r²SCAN gives AlScGaInO6 (Cm) a CBM effective mass of 0.36 m₀. GGA-PBE predicts that Cu3Mg3As4 (P-43m) has a formation energy per atom of -0.2 eV/atom. r²SCAN gives CdLi2Si (P-6m2) a computed VBM–CBM gap of 0.0 eV. LAK predicts that Ga2W3Hf3 (R32) (under biaxial strain of +0.5% in the (0001) plane) has a density of states within about 0.2 eV of the Fermi energy of 0.868 states/eV per atom. GGA-PBE gives In2Zn3O6 (R3m) a harmonic mean of the directional hole effective masses of 0.862 m₀. GGA-PBEsol predicts that Sr3Ti2SnO9 (P4/mmm) has a formation energy per atom of -2.9 eV/atom. PBE0@PBE predicts that Ga2BP3 (Imm2) has a computed direct band gap of 2.639 eV. LDA predicts that trigonal GeSb4Te7 has a volume of 30 Å³ per atom. GGA-PBE predicts that PbSn2Si5 (Cm) has a lowest Γ-point phonon frequency excluding acoustic modes (imaginary reported as negative) of 43.05 cm-1. GGA-PBE gives NaCl-type CdS an isotropic Poisson ratio (VRH) of 0.298, a vL (polycrystal) of 4.517 km/s, a shear sound speed (polycrystalline) of 2.422 km/s and a Debye temperature from elastic wave velocities of 292.8 K. Experiment gives CdS (P63mc) a Debye temperature of 216 K (calorimetric, low-temperature limit, T = 0; Mn impurity present). Experiment gives CdS (hexagonal, P63mc) a Poisson's ratio of 0.38 (293 K, polycrystal average from single-crystal data). Experiment gives CdS (hexagonal, point group 6mm, P63mc) a longitudinal speed of sound of 4500 m/s (single crystal, extensional mode) and a transverse speed of sound of 1800 m/s (single crystal, shear mode). GGA-PBEsol predicts that a freestanding sheet of GaTlTe2 has a mean nearest-neighbor separation of 2.694 Å, a distance between the outermost atomic planes of 5.330 Å, an a-axis length of 4.192 Å and a mean Te-site bond distance (CN = 3) of 2.780 Å. r²SCAN predicts that BiSbTe4 (C2/m) has a volume of 33 Å³ per atom. GGA-PBE gives Ni6Fe5Mn (P4/mmm) a net magnetic moment μ of 1.5 Bohr magnetons per atom. GFN1-xTB (tight binding) gives GaAl7P8 (Pm) (+2% uniaxial strain along [010]) a volume of 22 Å³ per atom. EAM (force field) gives CuCo3WTa (R3m) a polycrystalline shear modulus in the Voigt-Reuss-Hill approximation of 75.36 GPa, a Young's modulus (Voigt–Reuss–Hill average) of 200.9 GPa, an elastic stiffness coefficient c11 of 308.6 GPa, an elastic stiffness coefficient c12 of 149.8 GPa, an elastic stiffness coefficient c13 of 142.7 GPa and an elastic stiffness coefficient c33 of 313.9 GPa. PET-OMat-S (machine-learned potential) gives ReNb (Cmmm) a formation energy per atom of -0.1 eV/atom. PET-MAD-S 1.6 (machine-learned potential) predicts that HfTa2NbC4 (Cm) has a formation energy per atom of -0.8 eV/atom. GGA-PBEsol predicts that ε-Mn has a structural energy difference ΔE relative to the fcc phase of -33.03 meV atom⁻¹. HSE06@PBE predicts that BiCd2Ba2AsF2 (P4mm) (under biaxial strain of +1% in the (001) plane) has a computed VBM–CBM gap of 1.0 eV. PET-OMat-S (machine-learned potential) gives a sheet of Bi2Se2Te (+0.75% biaxial strain in its plane) a strain energy per atom of 0.718 meV atom⁻¹ and an avg. in-plane σ2D (tension > 0) of 0.460 N/m. r²SCAN gives Al2ZnS4 (I-4) a mass density of 2.826 g cm⁻³, a mean nearest-neighbor separation of 2.269 Å, an a-axis length of 5.303 Å, a cell length c of 10.35 Å and a mean Al-site bond distance (CN = 4) of 2.258 Å. Measurements on Al2ZnS4 (wurtzite, P63mc) find a density of 2.65 g/cm³ (direct experimental density, not x-ray). GGA-PBEsol predicts that AlGa2In2As5 (Cm) (under uniaxial strain of +0.5% in the [001] direction) has a strain energy per atom of 0.112 meV atom⁻¹ and a stress along the uniaxial loading direction (positive for tension) of 0.314 GPa. r²SCAN gives PtNiGeSi (P21/m) (-1.5% uniaxial strain along [010]) a first-shell Pt bond distance (max.) of 2.904 Å and a mean lateral strain ε_lat of 0.535 %. r²SCAN predicts that KO3Cl (R3m) has a CBM effective mass of 1.41 m₀.